Computed values

Y8BTe4S3 [R-3m] by r²SCAN+SOC => D(E) averaged from about 0.4 eV below to about 0.4 eV above EF 0.317 states/eV per atom
MnFe2Si [Fm-3m], In substituting for Fe, 12.5% In by HSE06 hybrid DFT => D(E) averaged from about 0.4 eV below to about 0.4 eV above EF 0.457 states/eV per atom, spin polarization ratio near the Fermi energy -36.44 %, total magnetic moment per cell 29.67 μB, largest local magnetic moment (spin contribution) 3.642 μB
Pt7MgCa2P3 [I-4m2], neutral v_Pt (site 2 of 4), 26-atom cell by MS-B86bl => D(E) averaged from about 0.4 eV below to about 0.4 eV above EF 0.332 states/eV per atom
Pt2SnSb3 [Pm], Pb substituting for Sb (site 3 of 3), 16.7% Pb by r²SCAN+rVV10+SOC => D(E) averaged from about 0.4 eV below to about 0.4 eV above EF 0.290 states/eV per atom